With r2SCAN, we obtain for V_O–N complex near the a-Al₂O₃/a-In₃GaZn₂O₈ interface (d_int = 6.7 Å (in a-In₃GaZn₂O₈, from interface #2)) (remark: one site in one model; a metastable level in HSE06; the glass itself may hold the carrier; includes a wider rearrangement of the stack; an unsure charge correction; the same calculation in HSE06 missed its lab check) a thermodynamic charge-state transition energy (+4/+3) measured from the valence band top of amorphous In₃GaZn₂O₈ of 0.83 eV. With TASK, we obtain for nitrogen substituting for oxygen together with added hydrogen near the amorphous HfO₂/amorphous In₃GaZn₂O₈ interface (d_int = 6.4 Å (in a-In₃GaZn₂O₈, from interface #1)) (remark: one site in one model; the glass itself may hold the carrier; the passivant doesn't stay bonded at the defect; includes a wider rearrangement of the stack; the same calculation in HSE06 missed its lab check) a thermodynamic charge-state transition energy (+4/+3) measured from the valence band top of amorphous In₃GaZn₂O₈ of 0.76 eV and a thermodynamic charge-state transition energy (+3/0) measured from the valence band top of amorphous In₃GaZn₂O₈ of 0.52 eV.